DFT results

Within RPBE//r²SCAN+rVV10, the reaction HfCl4 → HfCl3* + Cl* on pristine (110) surface of NiAl (0.92 nm² cell) (remark: not checked against measurements) is found to have a ΔE_r for forming the adsorbed products from the non-interacting reactants of 0.34 eV. Within ωB97X-D3(BJ), gaseous Ni(allyl)2⁺ (doublet, cation of: bis(allyl)nickel) is found to have a Hirshfeld atomic charge of Ni of 0.32 e, a Hirshfeld charge on each allyl ligand of 0.34 e, a Hirshfeld ρ_s(Ni) of 0.82 and a Hirshfeld spin population on each allyl ligand of 0.09. Within r²SCAN+rVV10//rev-vdW-DF2, N/TiSi(210) (atomic adlayer, Si-terminated substrate, b < c < a) (0.97 nm² cell) (remark: not checked against measurements; the surface itself rearranges; lies above a mixture of thinner and denser layers in rev-vdW-DF2; may be too high, as it was run without spin; may be far too high, as forms that rebuild the surface were set aside) is found to have an integral formation energy per adsorbate at 12.3 nm⁻², referred to gaseous N2 of -1.05 eV. Within ωB97M-V//ωB97X-D3(BJ), the gas-phase dissociative ionization e⁻ + AsHMe → AsH + CH3⁺ + 2 e⁻ (remark: not checked against measurements) is found to have a thermochemical threshold at 0 K of 12.25 eV. An O atom (bonded to 3 In; 3.71 Å from the defect) at an O vacancy (charge +2; the missing O was bonded to 2 In and 1 Zn; nearest metals Zn at 2.8 Å, In at 2.9 Å, Zn at 3.2 Å, In at 3.3 Å and Ga at 3.6 Å) in amorphous InGaZnO4 of low density (5.53 g/cm³) was studied in HSE06 on r²SCAN geometries (remark: such values missed their lab check; a learned potential made the glass), where its NQCC C_Q for ¹⁷O equals 4.70 MHz. Within ωB97M-V//ωB97X-D3(BJ), the gas-phase silylation Cu(iPr-amd) + Si2H6 → Cu(SiH3) + SiH3N(C(CH3)(NCH(CH3)2))(CH(CH3)2) (iPr-amd: N,N'-diisopropylacetamidinate) is found to have an Eckart tunneling correction factor for the highest transition state at 100 °C of 1, an Eckart tunneling correction factor for the highest transition state at 200 °C of 1, an Eckart tunneling correction factor for the highest transition state at 300 °C of 1 and an Eckart tunneling correction factor for the highest transition state at 400 °C of 1. Within HSE06 on r²SCAN+rVV10 geometries, the polar Pca2₁ phase of HfO2 with 3.12 cat.% Sr and compensating vacancies on 1.56% of O sites ((111) film at +1% biaxial strain, one quasi-random Hf31SrO63 cell) (remark: not checked against measurements) is found to have a calculated VBM–CBM gap (counting any defect levels) of 5.29 eV. The reaction O-H* + RuO4 → O-RuO3(OH)* at a full inhibitor layer of trimethoxy(propyl)silane (bound by Si(nPr)(OMe)3 + H* → SiC5H13O2* + CH4O; 2.8 per nm²) on a-SiO2 (4.1 OH/nm²) (1.45 nm² cell) was studied in optB88-vdW//r²SCAN+rVV10 (remark: not checked against measurements; an unconfirmed saddle; one patch of a glass that a learned potential made; the slab has a lower form), where its apparent barrier (transition state vs. separated reactants) equals 1.51 eV, its E_TS − E_IS, with the adsorbed state as initial state (IS) equals 1.95 eV and its change in transition-state energy due to the inhibitor (inhibited − uninhibited, most favorable site on each) equals 0.98 eV. the In_Co defect at a site 1.9 Å under the (0001) surface of ferromagnetically ordered Co was studied in RPBE on rescaled rev-vdW-DF2 geometries (remark: the same calculation in rev-vdW-DF2 missed its lab check on pure metals), where its substitution energy of In for Co (In referenced to gas-phase InH3 minus 3/2 H2, Co to ferromagnetic bulk Co) equals -0.34 eV and its energy of segregation from the corresponding site 4.0 Å deep to this site (negative if favorable) equals 0.18 eV. An O atom (bonded to 1 In and 2 Zn; 2.76 Å from the defect) at an O vacancy holding one H (charge -1; as H on metal; the missing O was bonded to 1 In, 2 Ga and 1 Zn; nearest metals Ga at 1.7 Å, Ga at 1.7 Å, Zn at 1.9 Å, In at 2.6 Å and Ga at 3.2 Å) in amorphous 1:3:6 indium-gallium-zinc oxide was studied in DFT (r2SCAN) (remark: such values missed their lab check; a learned potential made the glass; metals trap two of the electrons, and in HSE06 such forms are almost never as stable as charge +1), where its NQCC C_Q for ¹⁷O equals 5.55 MHz and its asymmetry parameter of the nuclear quadrupole interaction equals 0.14. Within PBEsol ΔSCF on r²SCAN+rVV10 geometries, a B atom (bonded to 3 F, and to O of the surface) of intact adsorbed BF3 on Mo(110), with half a layer of O in threefold hollows (2×1) (coverage 0.89 per nm²) (remark: not checked against measurements) is found to have a ΔE_B(B 1s) relative to B bound to 3 F in BF3(g), with the adsorbate-free work function φ added to the Fermi-referenced E_B of -4.01 eV. the reaction SiClOC(CH3)(CHC(CH3)(O))* → acac* + SiCl* on Si-terminated PtSi(011) (axes b < a < c) (acac: acetylacetonate) was studied in rev-vdW-DF2 (remark: not checked against measurements), where its reaction energy with each species adsorbed separately equals 0.67 eV. Within transition-state theory on optB88-vdW//r²SCAN+rVV10, the reaction [C2H2N3]* + Ru(EtCp)2 → EtCp* + [C2H2N3]Ru(EtCp) (Ru(EtCp)2 = bis(ethylcyclopentadienyl)ruthenium) at a full inhibitor layer of 1,2,4-triazole (bound by triazole + NH2* → C2H2N3* + NH3; 3.4 per nm²), less one molecule per cell, on amorphous Si3N4 film surface with NH2 and NH site densities of 4.3 and 4.3 nm⁻², respectively (1.16 nm² cell, gas at 10 Pa) (remark: not checked against measurements; from a constrained structure, not a true saddle; its edge-sharing tetrahedra may be unusually reactive; one patch of a glass that a learned potential made; the final products' energy is unknown; the slab has a lower form; with estimated vibrations) is found to have a log10 of the net rate per site in s⁻¹ at 150 °C, ignoring competing reactions of -50.7, a log10 of the net rate per site in s⁻¹ at 250 °C, ignoring competing reactions of -40.5 and a log10 of the net rate per site in s⁻¹ at 350 °C, ignoring competing reactions of -34.2. Randomly located nitrogen interstitial defects (N_i) in tetragonal moly disilicide in I4/mmm, tetragonal (3.2 per 100 lattice sites) was studied in DFT (PBEsol), where its DOS at E_F equals 0.11 states/(eV atom). Within DFT (PBEsol), wurtzite AlN with Ca on 16.7% of the cation sites and Si on 16.7% of the cation sites ((0001) film at -1% biaxial strain, one quasi-random Al32Ca8Si8N48 cell) (remark: not checked against measurements) is found to have a longitudinal sound velocity v_33^D of 9.63 km/s. C_O in monoclinic hafnium(IV) oxide in P21/c, monoclinic (charge +1, spin 1/2, on the O site with 3 Hf at a mean 2.08 Å, about C1 symmetry, nucleus: O with 3 Hf at 2.05 to 2.13 Å, 2.72 Å from the atom with the most spin) was studied in hybrid DFT (HSE06), where its ¹⁷O hyperfine coupling (A_xx + A_yy + A_zz)/3 equals -8.25 MHz, its ¹⁷O dipolar hyperfine coupling T (A∥ = a_iso + 2T) equals -4.09 MHz, its spin density integrated over the atom's Voronoi cell equals 0.031 electrons, its atomic s spin population ρ_s (PAW sphere) equals 0.001 electrons and its local p-channel spin population (PAW-sphere projection) equals 0.019 electrons. A freestanding [10-10]-oriented nanowire, 0.87 nm in diameter, of hexagonal osmium in P63/mmc, hexagonal (20 atoms per repeat) was studied in DFT (r2SCAN) (remark: this method missed its lab check on elements' work functions; magnetic here, unlike the bulk, perhaps spuriously), where its work function Φ equals 4.71 eV. Within transition-state theory on HSE06-D3(BJ)//r²SCAN+rVV10 with a ωB97M-V cluster correction, the reaction GeH3* + H* → GeH2* + H2(g) (elimination from an adsorbed fragment; the group's H leaves with the other site's H, and its Ge atom bonds to that site) at two neighbouring rebonded atoms at a step's foot (Si-GeH3 and Si-H) on otherwise H-terminated Si(001)-(2×1) with rebonded SB steps (4.73 nm² cell) (remark: not checked against measurements) is found to have a log10 of the rate constant in s⁻¹ at 400 °C of -9.2, a log10 of the rate constant in s⁻¹ at 600 °C of -4.1, a log10 of the rate constant in s⁻¹ at 800 °C of -0.9 and a log10 of the rate constant in s⁻¹ at 1000 °C of 1.3. A surface Ta atom (bonded to 5 N, and to O of the adsorbate; level with the adsorbate-free surface's top heavy atom; one of 2 alike) beside reacted O2 (split into 2 × O (on Ta)) on bare cubic TaN(100), distorted (coverage 0.65 per nm²) was studied in PBEsol ΔSCF on r²SCAN+rVV10 geometries (remark: its lab check passed, but had no case like this; the thin slab distorts; the surface is metastable, as it has a lower form; the slab is probably too thin, so it may be 0.4 eV off; other products may be lower), where its Ta 4f7/2 core-level shift with respect to the substrate line equals 0.35 eV. H⁺ release from aqueous [Ta(OH)4(H2O)2]⁺ to form dissolved [TaO(OH)3(H2O)2] was studied in ωB97M-V/C-PCM//B3LYP-D4 with no outer waters and a literature proton hydration energy (remark: the same calculation in ωB97M-V/SMD missed its lab check), where its negative base-10 logarithm of the acid dissociation constant at 25 °C equals 0.8. Within harmonic transition-state theory on optB88-vdW//rev-vdW-DF2, the reaction Ti(N(CH3)2)4* → Ti(N(CH3)2)3* + N(CH3)2* on Si-terminated C49-TiSi2(021) (axes a < c < b) (remark: the same calculation in rev-vdW-DF2 missed its lab check on barriers) is found to have a log10 of the rate constant of the forward reaction in s⁻¹ at 200 °C of 9.2, a log10 of the rate constant of the forward reaction in s⁻¹ at 300 °C of 9.9, a log10 of the rate constant of the forward reaction in s⁻¹ at 400 °C of 10.3, a log10 of the reverse reaction rate per site in s⁻¹ at unit coverages and 300 °C of 0.0 and a log₁₀ of the surface reaction probability per collision from the gas phase at 300 °C of 0.0. Within TASK on r²SCAN+rVV10 geometries, V-doped 2H-MoSe2 (P63/mmc) with 2% of Mo sites substituted (3.2×10²⁰ cm⁻³) (bulk layered crystal, periodic array of neutral dopants, at the undoped r2SCAN+rVV10 lattice, no spin-orbit coupling) (remark: not checked against measurements) is found to have a M_rms·V_cell for dopant scattering of holes (q = 0.44 Å⁻¹, states 0.25 eV from E_v) of 150 eV Å³. the reaction Ru(CH2CHCHCH2)(PhEt)* → Ru(cyclo[C(CHCH3)CHCHCHCHCH])(CH2CHCHCH2)* + H* on Ru(0001) precovered with 10.1 H per nm² (1.59 nm² cell, PhEt: ethylbenzene) was studied in optB88-vdW//rev-vdW-DF2 (remark: the same calculation in rev-vdW-DF2 missed its lab check on clean surfaces' barriers; the search may have missed a lower arrangement of the layer), where its energy barrier for the surface reaction from the adsorbed initial state equals 0.56 eV, its transition-state energy referenced to the vapour-phase reactant equals -2.19 eV and its ΔΔE_TS (covered − clean, each vs. gas phase) equals 0.55 eV. Within transition-state theory on rev-vdW-DF2//r²SCAN+rVV10, the reaction O-H* + MoO2Cl2 → O-MoO2Cl* + HCl at a full inhibitor layer of (dimethylamino)trimethylsilane (bound by SiMe3(NMe2) + H* → SiC3H9* + C2H7N; 2.7 per nm²) on a-Al2O3 (7.2 OH/nm²) (1.11 nm² cell, gas at 10 Pa) (remark: not checked against measurements; one patch of a glass that a learned potential made; the slab has a lower form; with estimated vibrations) is found to have a log10 of the net rate per site in s⁻¹ at 250 °C, ignoring competing reactions of -3.9, a log10 of the net rate per site in s⁻¹ at 400 °C, ignoring competing reactions of -3.2 and a log10 of the net rate per site in s⁻¹ at 550 °C, ignoring competing reactions of -2.7.